Calculated properties

| Compound | Symmetry | Functional | Result |
|---|---|---|---|
| cubic BaRhAs | P213 | r2SCAN+rVV10 | σ_abs/V for a small spherical nanoparticle in water at λ = 400–700 nm 19 μm²/μm³; σ_abs/V for a small spherical nanoparticle in water at λ = 700–1350 nm 6.9 μm²/μm³ |
| orthorhombic potassium monofluorophosphate (K2PO3F) | Pnma | r²SCAN | B/G ratio 2.16; v_l 4.50 km s⁻¹; shear-wave speed c_s 2.41 km s⁻¹; mean sound velocity v_m 2.69 km s⁻¹; Θ_D 317 K; κ_min 0.81 W/m-K |
| cubic TlHg2UF6 | Fm-3m | HSE06 | largest magnitude of the magnetisation integrated over one U-centred atomic sphere 0.86 μ_B |
| orthorhombic BaCaAgAu | Amm2 | r²SCAN | worst-axis ρ_0λ 29.8 ×10⁻¹⁶ Ω m² |
| orthorhombic YNi4Ge | Cmmm | r²SCAN | ħω_p 4.37 eV; Fermi velocity v_F (rms) 3.95 ×10⁵ m/s; λ × ρ_0 11.2 ×10⁻¹⁶ Ω m²; ω_p,min 3.81 eV; largest principal value of ω_p 5.03 eV; figure of merit ρλ along the optimal transport axis 9.49 ×10⁻¹⁶ Ω m² |
| orthorhombic CaFe6Ge6 | Immm | r²SCAN | Fermi-level density of states 0.23 per eV per atom |
| monoclinic In2Ga5 | C2/m | r²SCAN | σ_abs/V for a small spherical nanoparticle in water at λ = 400–700 nm 5.1 μm²/μm³; σ_abs/V for a small spherical nanoparticle in water at λ = 700–1350 nm 1.6 μm²/μm³ |
| orthorhombic Ba2NiAs3 | Fmmm | r2SCAN+rVV10 | L* value 71; CIELAB red-green coordinate a* -3; CIELAB b* 6; chroma (C*_ab) 7 |